r²SCAN with HSE06 band edges gives the H_i defect in monoclinic Bi2Ba2O5 (P21/c) a number of unpaired electrons in the +1 charge state of 0.00, a number of unpaired electrons in the 0 charge state of 1 and a number of unpaired electrons in the -1 charge state of 0.00. DFT (r2SCAN) predicts that the (N_O + N_O) complex in wurtzite ZnO (remark: the host may rearrange around N_O–N_O(+3); the host may rearrange around N_O(+3)) has a binding energy E_b for (N_O-N_O)[3+] from N_O[0] + N_O[3+] (> 0 is attractive) of 3.50 eV. DFT (r2SCAN) predicts that the (100) surface of monoclinic NbCaF6 (C2/m) (F-terminated, with CaNbF4 beneath) has a surface energy γ of 0.3 J m-2. DFT (r2SCAN) predicts that the (01-12) surface of rhombohedral Zr7Ca2O16 (R-3) (O-terminated, with O, O, Zr and Ca beneath) has an offset of occupied surface levels above the VB edge of 0.59 eV and an azimuthally averaged tensile surface stress of 1.4 N/m. r²SCAN+U predicts that the (10-14) surface of rhombohedral CrBO3 (R-3c) (O-terminated, with CrBO beneath) has a local magnetic moment of the topmost Cr atoms of 2.40 Bohr magnetons. DFT (r2SCAN) predicts that the (010) surface of orthorhombic AgAsF7 (Pnma) (terminated by 2 F, with AgAsF3 beneath) has an azimuthally averaged tensile surface stress of 0.1 N/m. r²SCAN+rVV10 gives orthorhombic YO4N (Pcca) an exfoliation energy normalised by in-plane area of 21.4 meV Å⁻², an E_exf per atom of 27 meV per atom, an ionization potential of the 2D sheet of 8.26 eV and an electron affinity (EA) of a single layer of 4.75 eV. r²SCAN+U predicts that the (10-14) surface of rhombohedral SnCoF6 (R-3) (terminated by a half layer of F, with a half layer of F and CoSnF2 beneath) has a local magnetic moment of the topmost Co atoms of 2.56 Bohr magnetons. r²SCAN+rVV10 with HSE06 band edges predicts that interstitial Ga in Ga3AlSb4 (P-43m) (in the growth that favours it most) (remark: further charges may be stable) has a formation energy (E_F = E_g/2) of 2.04 eV. r²SCAN with HSE06 band edges predicts that the V_Ga defect in tetragonal GaAgGeS4 (I-4) (growth conditions giving the lowest defect formation energy) (remark: further charges may be stable) has a defect formation energy of the +1 charge state for E_F at the valence band edge of 1.36 eV, a defect formation energy of the -1 charge state for E_F at the valence band edge of 3.65 eV, a defect formation energy of the -2 charge state for E_F at the valence band edge of 5.47 eV and a defect formation energy of the -3 charge state for E_F at the valence band edge of 7.48 eV. DFT (r2SCAN) predicts that the (C_Si + O_N) complex in beta-Si3N4 (remark: some electrons of C_Si–O_N(-3) may be the host's own) has a (2-/3-) triple acceptor level above the valence band of 4.42 eV. hybrid DFT (HSE06) gives C on O's site in Th2O(PO4)2 (Cmce) (site 16g at 0.17 0.18 0.42) (remark: further charges may be stable) a (0/-) acceptor level above the valence band of 3.58 eV, a (0/-) acceptor level below the conduction band of 3.38 eV, a (-/2-) double acceptor level above the valence band of 4.60 eV and a (-/2-) double acceptor level below the conduction band of 2.36 eV. r²SCAN+rVV10 with HSE06 band edges gives Co on Nd's site in KNdS2 (R-3m) a zero-phonon line for electron capture in charge state 0 of 2.15 eV, a lattice relaxation energy for electron capture by the 0 charge state of 0.67 eV, a mean phonon energy ħω for electron capture at q = 0 of 21 meV, a lower bound on the electron–phonon coupling strength (Huang–Rhys S) for electron capture at defect charge 0 of 31.4, a classical barrier for nonradiative electron capture in the 0 charge state of 0.82 eV and a photoluminescence peak energy for radiative recombination of a conduction-band electron with the defect in charge state 0 of 1.48 eV. r²SCAN with HSE06 band edges gives the Mg_Si defect in 4H-SiC (P63mc) (under growth conditions most conducive to the defect, on the 2a site at (0, 0, 0)) (remark: further charges may be stable) a formation energy (E_F = E_g/2) of 3.07 eV. hybrid DFT (HSE06) predicts that the (Ge_Al + Zr_Al) complex in sapphire (Al2O3) (remark: some electrons of Ge_Al–Zr_Al(-3) may be the host's own; some electrons of Ge_Al–Zr_Al(-4) may be the host's own; Ge_Al–Zr_Al(-4) may not be converged; the host may rearrange around Ge_Al–Zr_Al(-4)) has a (3-/4-) transition level above the valence band of 8.04 eV and a (3-/4-) transition level below the conduction band of 0.07 eV. r²SCAN with HSE06 band edges predicts that the V_P defect in chalcopyrite ZnGeP2 (remark: further charges may be stable) has a (0/-) acceptor level above the valence band of 0.90 eV and a (0/-) acceptor level below the conduction band of 0.99 eV.